formula  symmetry  theory  result
Dy3InS6  Pnnm  r²SCAN  m_e* along c 0.32 m_0; electron mass parallel to the a-axis 0.60 m_0; electron mass parallel to the b-axis 1.6 m_0
RbBe2P3O10  C2/c  r²SCAN  m_e* at 5° from a 0.53 m_0; electron mass parallel to the b-axis 0.55 m_0; m_e* at 5° from the ab-plane normal 0.57 m_0
Rb3NaTh2S6  C2/m  r2SCAN+rVV10  m_e* at 5° from a 0.85 m_0; electron mass parallel to the b-axis 0.93 m_0; m_e* at 5° from the ab-plane normal 1.0 m_0
SrHfS3 (strontium hafnium sulfide)  R3c  r²SCAN  electron effective mass in the ab plane 0.56 m_0; m_e* along c 0.46 m_0